Calculated properties

When the Ba3O8Ta2(100) surface (I4_1/a, tetragonal) is calculated with r2SCAN meta-GGA, the surface energy is 0.66 J m-2.